DFT results

With HSE06 ΔSCF on r²SCAN+rVV10 geometries, we obtain for a surface Ga atom (bonded to 4 O, and to N of the adsorbate; 2.3 Å below the adsorbate-free surface's top heavy atom) beside intact adsorbed NH3 on amorphous InGaZnO4 bearing 6.9 OH groups per square nanometer (coverage 0.86 per nm²) (remark: its lab check passed, but had no case like this; one small patch, and a learned potential made the glass; the surface is metastable, as it has a lower form) a core-level Ga 2p3/2 binding-energy shift (relative to the substrate's own line) of 0.54 eV.